First-principles data

* BiHf (Cmcm, #63): r2SCAN interband ε2 (3 eV) 16, interband ε2 (5 eV) 13
* Ge4NiRu (I4/mcm, #140): r2SCAN resistivity times mean free path along worst axis 20.1 ×10⁻¹⁶ Ω m²